First-principles data

When gaseous SeH(NiPr2) (name: (diisopropylamido)hydridoselenium) is calculated with PBE0-D3(BJ)//ωB97X-D3(BJ) (remark: not checked against measurements), the vertical IP is 8.01 eV, the adiabatic EA (anion relaxes to weakly associated fragments) is 0.66 eV and the vertical photodetachment energy of the anion (loosely associated fragments) is 2.45 eV.